First-principles data

1. Co₂IrTi₃ (space group P3̄m1): DFT-r2SCAN E_form -0.65 eV per atom
2. InNa₅O₄ (010) surface (space group Pmmn), 7.6 Å thick film: HISS (remark: doubtful: it includes the strain energy of another functional's geometry) surface energy 0.76 J/m2
3. SnPt₅Sb (space group P4/mmm): DFT-r2SCAN lattice constant a 4.010 angstrom, cell parameter along the c axis 7.659 angstrom
4. NiMg₃O₄ (space group Cmmm): DFT-PBEsol direction-averaged hole mass mh (harmonic mean) 3.448 m0, Hill shear modulus 116.8 GPa, Hill Young's modulus EH 285.6 GPa, maximum atom-resolved spin moment 1.556 μ_B, ν (Hill average) 0.222, vL (polycrystal) 8.614 km/s
5. ZrTe3 (space group P21/m), S substituting for Te (site 1 of 3), 1 in 24: vdW-DF3-opt1 N(E) within ~0.4 eV of EF 0.329 states/eV per atom
6. Zr3TaC2N2 (space group R-3m): DFT-r2SCAN N(E) within ~0.2 eV of EF 0.289 states/eV per atom
7. Ti₂FeSi₂ (space group P4/mbm): DFT-HSE06 calculated Eg 0.00 eV
8. La₂Cl₅At (space group Pm), Cl(At)⁰ center, periodic cell with 32 atoms: TASK calculated largest spacing between adjacent energy levels near the Fermi level 3.529 eV, calculated highest occupied to lowest unoccupied eigenvalue gap 3.529 eV
9. Pt₆ScMg₈ (101̄1) surface (space group R3̄), 12.3 Å thick film: rMS-RPBEl work function Φ 3.55 eV
10. Cu₄Ni₄Pd (space group I4/mmm): DFT-HSE06 (remark: doubtful: it includes the strain energy of another functional's geometry) E_form 0.01 eV per atom
11. GaInS₂ (space group Cm): PET-OMat-S+D3(BJ) (machine-learned potential) (remark: doubtful: it relaxed to a cell whose proportions differ from the given one's by over 8%; without LO-TO splitting) maximum zone-center phonon frequency (no LO-TO splitting) 321 cm-1
12. MgC2 (space group P42/mnm): RS-DDH calculated largest spacing between adjacent energy levels near the Fermi level 4.435 eV, calculated highest occupied to lowest unoccupied eigenvalue gap 4.435 eV
13. Y₄CSeS₂ (space group P2/m), B(S) center (site 2 of 2), 1-in-8 replacement: DFT-PBEsol N(E) within ~0.4 eV of EF 0.284 states/eV per atom
14. SnTa₃ (space group Pm3̄n), Be(Sn) center, 1-in-8 replacement: DFT-HSE06 N(E) within ~0.4 eV of EF 0.796 states/eV per atom
15. AgAuS2 (space group P21/c), neutral Au vacancy, 32-atom cell: DFT-r2SCAN average displacement of first-nearest-neighbor atoms away from the defect site 0.097 angstrom, largest atomic shift in the host crystal 0.753 angstrom
16. HfAg₂Cl₆, Pb(Ag) center in a sheet, 1-in-8 replacement: DFT (LDA) (remark: doubtful) M_tot per cell 0.468 μ_B, maximum atom-resolved spin moment 0.069 μ_B